First-principles data

At the r²SCAN+D3(BJ) level, CaMgAsI (R-3m) shows a reciprocal of the direction-averaged inverse hole effective mass of 0.576 m_e.

According to rev-vdW-DF2, SnBiO2I (I4mm) (remark: doubtful) has a reciprocal of the direction-averaged inverse hole effective mass of 1.348 m_e.

At the DFT (r2SCAN) level, Mg3ZnCl8 (C2) (remark: doubtful: it relaxed to a cell whose proportions differ from the given one's by over 8%) shows a reciprocal of the direction-averaged inverse hole effective mass of 2.158 m_e, a Voigt–Reuss–Hill shear modulus of 4.27 GPa, a Hill-averaged Young's modulus of 10.56 GPa, a largest normal-mode wavenumber at the simulation cell's Brillouin-zone center of 371.9 cm-1, a Poisson's ratio from the Hill-averaged bulk and shear moduli of 0.237 and a polycrystalline longitudinal sound velocity of 2.442 km/s.

At the DFT (r2SCAN) level, Mg4AsPN6 (Cm) shows a reciprocal of the direction-averaged inverse hole effective mass of 1.324 m_e, a Voigt–Reuss–Hill shear modulus of 84.11 GPa, a Hill-averaged Young's modulus of 213.4 GPa, a largest normal-mode wavenumber at the simulation cell's Brillouin-zone center of 972.0 cm-1, an alloy formation enthalpy from the Cmc21 parent compounds Mg2PN3 and Mg2AsN3 of 7.094 meV atom⁻¹ and a Poisson's ratio from the Hill-averaged bulk and shear moduli of 0.269.

At the DFT (r2SCAN) level, K2LiIrBr6 (P-3m1) (remark: doubtful) shows a reciprocal of the direction-averaged inverse hole effective mass of 2.127 m_e.

At the hybrid DFT (HSE06) level, tetragonal Ba2HFCl2 (P-4m2) (remark: doubtful) shows a reciprocal of the direction-averaged inverse hole effective mass of 3.725 m_e.

According to DFT (r2SCAN), monoclinic Na2HfBr2I4 (C2/m) (remark: doubtful) has a reciprocal of the direction-averaged inverse hole effective mass of 1.672 m_e.

At the DFT (r2SCAN) level, tetragonal Ba2Sr2Bi2O (I4/mmm) shows a reciprocal of the direction-averaged inverse hole effective mass of 0.263 m_e and a largest normal-mode wavenumber at the simulation cell's Brillouin-zone center of 223.1 cm-1.

At the vdW-DF level, Pb3Cd2S3Te2 (R3m) shows a reciprocal of the direction-averaged inverse hole effective mass of 0.500 m_e.

At the DFT (r2SCAN) level, tetragonal Fr2LuAgI2Br4 (I4/mmm) shows a reciprocal of the direction-averaged inverse hole effective mass of 0.594 m_e and a largest normal-mode wavenumber at the simulation cell's Brillouin-zone center of 168.7 cm-1.

According to MS0, rhombohedral LuLaN2 (R-3m) has a reciprocal of the direction-averaged inverse hole effective mass of 0.444 m_e.

According to r²SCAN+rVV10, Hf2TiSe6 (C2/m) (remark: doubtful: the gap is so narrow that the bands may be inverted) has a reciprocal of the direction-averaged inverse hole effective mass of 0.220 m_e.

According to DFT (r2SCAN), Cd2HgSe2Te (Cm) has a reciprocal of the direction-averaged inverse hole effective mass of 0.128 m_e.

At the DFT (PBEsol) level, CaMg3C8 (Immm) shows a reciprocal of the direction-averaged inverse hole effective mass of 1.335 m_e and a largest normal-mode wavenumber at the simulation cell's Brillouin-zone center of 1963 cm-1.

At the MGGAC level, NiWF6 (R-3) (remark: doubtful) shows a reciprocal of the direction-averaged inverse hole effective mass of 5.221 m_e.

According to MS0, orthorhombic ordered Mg0.5Hg0.5Te0.75Se0.25 (Fmm2) has a reciprocal of the direction-averaged inverse hole effective mass of 0.208 m_e and an alloy formation enthalpy from the P-4m2 parent compounds MgHgTe2 and MgHgSe2 of 5.329 meV atom⁻¹.